Calculated properties

Crystal & Space group & Case & Functional & Remark & Result \\
\hline
MgBiO$_3$ & R3, rhombohedral & at a temperature of 300 K & r2SCAN & - & median phonon MFP for thermal transport 56 nm; median speed of heat-carrying phonons 2.6 km/s; median τ$_{ph}$ (heat carriers) 17 ps \\
Na3DyCl6 & P21/c & - & r2SCAN+rVV10 & without LO-TO splitting & highest phonon wavenumber at q = 0 (without LO–TO splitting) 279 cm⁻¹ \\
E-phase NiTiSi & - & conduction electrons & r2SCAN with spin–orbit coupling & The undoped crystal's own electrons and holes change the coefficient by 10 μV/K or more up to 10²⁰ per cm³ at 300 K, up to 10²¹ at 600 K and up to 10²¹ at 900 K, and the second set's often at heavier doping and lower temperature too. Those values hang on the overlap, and on giving electrons and holes the same relaxation time. HSE06 gives these bands no gap & S (900 K, doping 1e+18 cm⁻³) -32 μV K⁻¹; S (900 K, doping 1e+19 cm⁻³) -33 μV K⁻¹; S (900 K, doping 1e+20 cm⁻³) -36 μV K⁻¹; S (900 K, doping 1e+21 cm⁻³) -64 μV K⁻¹ \\
CrFeMgO$_4$ & P4$_1$22, tetragonal & - & r2SCAN+U & - & u$_{rms}$ of Mg along c at 298 K 0.068 Å; rms vibrational amplitude of magnesium in a direction perpendicular to c at 298 K 0.067 Å; u$_{rms}$ of Fe along c at 298 K 0.061 Å; rms vibrational amplitude of iron in a direction perpendicular to c at 298 K 0.060 Å; u$_{rms}$ of Cr along c at 298 K 0.055 Å; rms vibrational amplitude of chromium in a direction perpendicular to c at 298 K 0.055 Å \\
PdTeI$_2$ & P-1, triclinic & conduction electrons & r2SCAN with spin–orbit coupling & The undoped crystal's own electrons and holes change the coefficient by 10 μV/K or more up to 10¹⁸ per cm³ at 300 K, up to 10¹⁹ at 600 K and up to 10²⁰ at 900 K, and the second set's often at heavier doping and lower temperature too. Those values hang on the gap, and on giving electrons and holes the same relaxation time. r2SCAN usually makes a gap too narrow. HSE06 gives these bands a gap of 0.49 eV & S (900 K, doping 1e+18 cm⁻³) -76 μV K⁻¹; S (900 K, doping 1e+19 cm⁻³) -100 μV K⁻¹; S (900 K, doping 1e+20 cm⁻³) -196 μV K⁻¹; S (900 K, doping 1e+21 cm⁻³) -110 μV K⁻¹ \\
Ba$_2$AgP$_2$O$_8$ & C2/m, monoclinic & - & r2SCAN & without LO-TO splitting & highest phonon wavenumber at q = 0 (without LO–TO splitting) 1102 cm⁻¹ \\
TiGeTe6 & C2/m & holes & r2SCAN with spin–orbit coupling & The undoped crystal's own electrons and holes change the coefficient by 10 μV/K or more up to 10¹⁹ per cm³ at 600 K and up to 10²⁰ at 900 K, and the second set's often at heavier doping and lower temperature too. Those values, of which some even have their sign reversed, hang on the gap, and on giving electrons and holes the same relaxation time. r2SCAN usually makes a gap too narrow. HSE06 gives these bands a gap of 0.48 eV & S (900 K, doping 1e+18 cm⁻³) -6 μV K⁻¹; S (900 K, doping 1e+19 cm⁻³) 43 μV K⁻¹; S (900 K, doping 1e+20 cm⁻³) 198 μV K⁻¹; S (900 K, doping 1e+21 cm⁻³) 65 μV K⁻¹ \\
Be$_2$Ge$_2$AsP$_3$ & C2, monoclinic & - & r2SCAN & - & root-mean-square displacement of Be along one axis at 0 K 0.066 Å; root-mean-square displacement of Ge along one axis at 0 K 0.039 Å; root-mean-square displacement of As along one axis at 0 K 0.039 Å; root-mean-square displacement of P along one axis at 0 K 0.046 Å \\